DFT results

Within DFT (r2SCAN), a Si dangling bond (backed by three Si, a centre of the Pb family) with added H near the interface of SiO2 on Si(001) (model 2) (1.3 Å into the Si from interface 2) (remark: one site in one model; this method missed its lab check) is found to have a Si-H bond length (charge state 0) of 1.486 Å, a harmonic Si-H stretch wavenumber (charge state 0) of 2206 cm-1, an anharmonic Si-H stretch wavenumber (charge state 0) of 2141 cm-1, a harmonic Si-D stretch wavenumber (charge state 0) of 1587 cm-1 and an anharmonic Si-D stretch wavenumber (charge state 0) of 1553 cm-1.

Within DFT (r2SCAN), a Si dangling bond (backed by two Si and one O) with added H near the interface of Al-doped HfO2/SiO2 on Si(001) (in the silicon layer, 0.5 Å away from interface 4 with SiO2, bottom (001) face) (remark: one site in one model; this method missed its lab check) is found to have a Si-H bond length (charge state 0) of 1.487 Å, a harmonic Si-H stretch wavenumber (charge state 0) of 2185 cm-1, an anharmonic Si-H stretch wavenumber (charge state 0) of 2116 cm-1, a harmonic Si-D stretch wavenumber (charge state 0) of 1572 cm-1 and an anharmonic Si-D stretch wavenumber (charge state 0) of 1536 cm-1.

Within DFT (r2SCAN), an O vacancy with 2 H atoms added near the interface between Si4O5N2 and Si(001) (4.7 Å deep in a-Si4O5N2, measured from interface 1) (remark: one site in one model; its depth differs with its charge; this method missed its lab check) is found to have a Si-H bond length (charge state 0) of 1.467 Å, a harmonic Si-H stretch wavenumber (charge state 0) of 2306 cm-1, an anharmonic Si-H stretch wavenumber (charge state 0) of 2243 cm-1, a harmonic Si-D stretch wavenumber (charge state 0) of 1659 cm-1 and an anharmonic Si-D stretch wavenumber (charge state 0) of 1626 cm-1.